Crystal	Case	Method	Remark	Result
amorphous InGaZnO4	Ga atom (neighbours O at 1.83, 1.84 and 1.92 Å; H at 1.62 Å; nearest metal In at 3.08 Å; 1.62 Å from the defect) at an O vacancy holding one H (charge +1; as H on metal; the missing O was bonded to 2 In and 1 Ga; nearest metals Ga at 1.8 Å, In at 2.2 Å, In at 3.0 Å, Ga at 3.7 Å and Ga at 3.7 Å)	LAK ΔSCF on r²SCAN geometries	not checked against measurements; a learned potential made the glass; without the cell's charged background, about 0.2 eV higher per unit of positive charge	XPS chemical shift ΔE_b of the Ga 2p level relative to its mean in the defect-free film 0.33 eV
dissociative (e,2e) reaction of gas-phase CF2ClI leading to neutral CF2I and the Cl⁺ ion	-	ωB97M-V//ωB97X-D3(BJ)	-	thermodynamic threshold (T = 0 K) 16.41 eV